First-principles data

Crystal & Method & Remark & Hopping diffusion barrier in the easiest direction [eV] & Hopping diffusion barrier in the second easiest direction [eV] & Barrier for exchange with a surface atom [eV] \\
\hline
individual Al atom on the (110) surface of Cu & RPBE & the same calculation in r2SCAN+rVV10 missed its lab check on barriers & 0.214 & 0.988 & 0.179 \\